With PBEsol, we obtain for a monoclinic Zr-Ta-Nb compound ZrTa8Nb2(001) slab (space group C2/m, monoclinic) (d_slab = 21.4 Å) a surface energy of 2.8 J/m².
Calculations on the (101) facet of tetragonal AgBiF4 (silver bismuth fluoride) (space group P4/mmm, tetragonal) (d_slab = 6.5 Å) with HSE06 yield a surface energy of 0.2 J/m².